Q: What does LAK on r2SCAN geometries give for an O atom (bonded to 2 In and 1 Ga; 2.82 Å from the defect) at two interstitial H from a split H2 (charge 0; as one H on metal and a hydroxyl; the metals nearest to either H are In at 1.8 Å, Ga at 2.3 Å, In at 2.7 Å, In at 2.7 Å and In at 2.8 Å) in In-Ga-O in the amorphous phase (In:Ga at. ratio 1:1) (remark: such values missed their lab check; a learned potential made the glass)?
A: The quadrupole coupling C_Q of ¹⁷O is 5.24 MHz.

Q: What does RPBE//r2SCAN+rVV10 give for the reaction SiH2Cl* → SiH* + HCl(g) (elimination from an adsorbed fragment; the group's Cl leaves with one of its own H atoms) at the two atoms of one dimer (Ge-SiH2Cl and Ge-H) on otherwise H-passivated Si(001)-2×1 surface (A = 2.36 nm² per surface cell) (remark: not checked against measurements)?
A: The activation barrier (largest rise from a minimum to a saddle) is 2.75 eV.

Task: estimate the ωB97M-V/SMD//B3LYP-D4 with no outer waters result for the aqueous [Cu(H2P2O7)(H2O)2]⁻ ion (distorted T-shaped, singlet, ligand bound by 1 phosphoryl O, protonated at phosphoryl O ×2; ligand, in any protonation state: pyrophosphate).
Answer: intrinsic atomic orbital charge on Cu 0.73 e, intrinsic atomic orbital charge on the H2P2O7 ligand -1.78 e, mean intrinsic atomic orbital charge per water ligand 0.03 e and intrinsic atomic orbital charge on the most positive H 0.440 e

Task: estimate the hybrid DFT (HSE06) result for Ca on Ga's site in zinc-blende GaAs (F-43m) (in its lowest form at each charge).
Answer: change in formation energy at a hydrostatic volume change of -1.5% (charge -1, Fermi level at the valence band top) 147 meV, change in formation energy at a hydrostatic volume change of +1.5% (charge -1, Fermi level at the valence band top) -145 meV, change in formation energy at -2% biaxial strain in the (001) plane (charge -1, Fermi level at the valence band top) 122 meV, change in formation energy at +2% biaxial strain in the (001) plane (charge -1, Fermi level at the valence band top) -378 meV, change in formation energy at -1% strain under uniaxial stress along [110] (charge -1, Fermi level at the valence band top) -9 meV and change in formation energy at +1% strain under uniaxial stress along [110] (charge -1, Fermi level at the valence band top) -93 meV

Q: What does PW6B95-D3(BJ)//ωB97X-D3(BJ) give for the gas-phase proton-transfer reaction TaBr2Cl3 + HCl → TaBrCl4 + HBr (remark: the same calculation in ωB97M-V missed its lab check on transition metals' reaction enthalpies)?
A: The reaction enthalpy at 298 K is -0.6 kJ/mol.

Q: What does r2SCAN+rVV10 give for the removal of one surface atom as NiO(g) on originally adsorbate-free NiSi(010) (space group setting Pnma, shortest cell edge b) after an uptake of 3.5 O atoms/nm² (surface area of 1.13 nm² per cell) (remark: not checked against measurements; a rebuilt layer, which a real surface needn't reach; an upper bound; the starting surface has a lower form)?
A: The removal energy (at the easiest site found, with any ligands taken from the surface) is 8.41 eV.

Task: estimate the r2SCAN on r2SCAN+rVV10 geometries result for a surface Si atom (bonded to 3 N, and to C of the adsorbate; 0.2 Å below the adsorbate-free surface's top heavy atom) beside reacted SiHMe3 (split into C2H7Si (on N and Si) and CH3 (on Si)) on pristine β-Si3N4(0001) (coverage 0.67 × 10¹⁴ cm⁻²) (remark: the surface is metastable, as it has a lower form; other products may be lower).
Answer: Bader charge of Si (ground state) 2.99 e and Bader charge of Si (with the core hole, counting its charge) 2.61 e

Task: estimate the r2SCAN molecular dynamics result for the recoil ejection of HfF5 from the surface of rearranged form of amorphous HfO2 with F, then modified (O replaced by 2 F: 5.0 per nm²) (kick along the outward normal to the group HfF5 as a whole with ligands that it shared with its neighbours, which has 2 Hf-F and 4 F-Hf bonds to the surface and whose Hf lies 1.82 Å below the highest atom, 1.19 nm² cell at 0 K, one trajectory after a recoil of 7.741 eV, the departing fragment being the kicked atoms with any ligands that hung on them, less any that have broken away) (remark: may be off, as the trajectory didn't conserve energy well; a learned potential made the glass).
Answer: rise of the departing fragment (at 401.03 fs) 3.69 Å, rise of the departing fragment (at 458.03 fs) 4.02 Å and rise of the departing fragment (at 542.03 fs) 4.50 Å